First-principles data

compound & case & theory & remark & energy to dissolve nitrogen, consuming NH$_{3}$ and producing H$_{2}$O [eV per N] \\
\hline
freestanding HfO$_{2}$ membrane with (100) faces and 6 cation layers, derived from the polar oIII polymorph (Pca2_1) & polar axis c, 1×2 cell, bare, doped with 2 N for O and 1 O vacancy per 51 Å² cell, dopants in the second cation layer & one-shot HSE06 on r2SCAN+rVV10 orbitals and geometries & not checked against measurements & 2.834 \\